Calculated properties

La4Bi3Te in P2/c, biaxial ε_∥ = -0.5%, (100) plane; HSE; theoretical E_g: 0.00 eV
ZnSnAsP in I2_12_12_1, uniaxial strain ε = +3.6% along [100]; HSE; theoretical E_g: 1.02 eV
Au2Co2TeO6 in C2/m, biaxial ε_∥ = +4.5%, (010) plane; MS2; theoretical E_g: 0.00 eV
ordered Sn0.2Ge0.8 in R-3m; r²SCAN+rVV10; theoretical E_g: 0.00 eV
CsZnCdBO3Cl2 in R3, at 0.5 gigapascals; LDA; theoretical E_g: 3.00 eV
Ti3Pt2NiGe3 in P3m1; HSEsol+SOC; theoretical E_g: 1.12 eV
HfZrFe4 in P-3m1; rev-vdW-DF2; theoretical E_g: 0.00 eV
Sr3ZrTi2O9 in P-3m1, keeping the Ba3ZrTi2O9 lattice; DD-RSH-CAM; theoretical E_g: 4.60 eV
KO in Cmce, +1.5% uniaxial strain along [100]; WC; theoretical E_g: 2.42 eV
HfNbS4 in P-3m1; LDA; theoretical E_g: 0.00 eV
V2Ni12Si7 in P-3, keeping the Hf2Ni12Si7 lattice; HSEsol; theoretical E_g: 0.00 eV
MgSc2GeN4 in I-42m, uniaxial strain ε = -0.5% along [100]; HSE; theoretical E_g: 4.00 eV
TiOsFeAl in F-43m, biaxial ε_∥ = +3.6%, (001) plane; HSE; theoretical E_g: 0.00 eV
In2SnSTe2 in P3m1; HSE; theoretical E_g: 0.00 eV
β-acetonitrile (C2H3N), uniaxial strain ε = +1.5% along [010]; HSE06+D3; theoretical E_g: 8.19 eV
PtPd3Ni4 in I4/mmm; optB88-vdW; theoretical E_g: 0.00 eV